Relaxed structures from a DFT study of N2H4 adsorbed on Ir(111) precovered with 11.6 F per nm²

They can include metastable forms and reference structures, such as a clean host or a free molecule. Learned potentials proposed many of the starting structures, and made any amorphous part.

A slab (F12H4Ir96N2), relaxed in rev-vdW-DF2 with the first 64 atoms held:
114
Lattice="10.9144 0 0 -5.4572 9.4522 0 0 0 27.5" pbc="T T F"
Ir 1.364 0.788 6
Ir 4.093 0.788 6
Ir 6.822 0.788 6
Ir 9.55 0.788 6
Ir 0 3.151 6
Ir 2.729 3.151 6
Ir 5.457 3.151 6
Ir 8.186 3.151 6
Ir -1.364 5.514 6
Ir 1.364 5.514 6
Ir 4.093 5.514 6
Ir 6.822 5.514 6
Ir -2.729 7.877 6
Ir 0 7.877 6
Ir 2.729 7.877 6
Ir 5.457 7.877 6
Ir 0 0 8.228
Ir 2.729 0 8.228
Ir 5.457 0 8.228
Ir 8.186 0 8.228
Ir -1.364 2.363 8.228
Ir 1.364 2.363 8.228
Ir 4.093 2.363 8.228
Ir 6.822 2.363 8.228
Ir -2.729 4.726 8.228
Ir 0 4.726 8.228
Ir 2.729 4.726 8.228
Ir 5.457 4.726 8.228
Ir -4.093 7.089 8.228
Ir -1.364 7.089 8.228
Ir 1.364 7.089 8.228
Ir 4.093 7.089 8.228
Ir 0 1.575 10.456
Ir 2.729 1.575 10.456
Ir 5.457 1.575 10.456
Ir 8.186 1.575 10.456
Ir -1.364 3.938 10.456
Ir 1.364 3.938 10.456
Ir 4.093 3.938 10.456
Ir 6.822 3.938 10.456
Ir -2.729 6.301 10.456
Ir 0 6.301 10.456
Ir 2.729 6.301 10.456
Ir 5.457 6.301 10.456
Ir -4.093 8.665 10.456
Ir -1.364 8.665 10.456
Ir 1.364 8.665 10.456
Ir 4.093 8.665 10.456
Ir 1.364 0.788 12.684
Ir 4.093 0.788 12.684
Ir 6.822 0.788 12.684
Ir 9.55 0.788 12.684
Ir 0 3.151 12.684
Ir 2.729 3.151 12.684
Ir 5.457 3.151 12.684
Ir 8.186 3.151 12.684
Ir -1.364 5.514 12.684
Ir 1.364 5.514 12.684
Ir 4.093 5.514 12.684
Ir 6.822 5.514 12.684
Ir -2.729 7.877 12.684
Ir 0 7.877 12.684
Ir 2.729 7.877 12.684
Ir 5.457 7.877 12.684
Ir 2.734 0.006 14.941
Ir 8.183 0.006 14.94
Ir -2.719 4.709 14.938
Ir 0.006 4.697 14.915
Ir 2.738 4.703 14.914
Ir 5.463 4.723 14.94
Ir -4.066 7.073 14.885
Ir -1.368 7.101 14.902
Ir 1.37 7.105 14.881
Ir 4.117 7.096 14.896
Ir -5.455 9.45 14.93
Ir 5.457 0.008 14.951
Ir 1.372 2.349 14.954
Ir 9.552 2.35 14.953
Ir 4.099 2.359 14.964
Ir 6.821 2.361 14.96
Ir 0.04 6.296 17.024
Ir 2.722 6.3 17.025
Ir 0.014 1.541 17.103
Ir 2.727 1.56 17.11
Ir 5.457 1.573 17.111
Ir 8.187 1.566 17.102
Ir -1.339 3.933 17.095
Ir 1.376 3.96 17.101
Ir 4.092 3.978 17.103
Ir 6.819 3.961 17.099
Ir -2.669 6.282 17.06
Ir 5.46 6.332 17.111
Ir -4.098 8.622 17.091
Ir -1.362 8.636 17.096
Ir 1.363 8.62 17.1
Ir 4.07 8.639 17.083
F 0.039 1.435 19.027
F 2.712 1.522 19.018
F 5.459 1.573 19.007
F 8.184 1.567 18.999
F -1.31 3.933 18.998
F 1.381 4.034 19.015
F 4.102 4.104 19.025
F 6.803 4.051 19.023
F -2.557 6.251 19.023
F 1.332 8.511 19.016
F -1.444 8.614 19.028
N 5.855 6.83 19.145
N -4.346 8.123 19.124
F 4.004 8.59 19.051
H 6.475 6.102 19.549
H -3.409 8.014 19.558
H -4.932 8.85 19.577
H 4.975 6.963 19.664
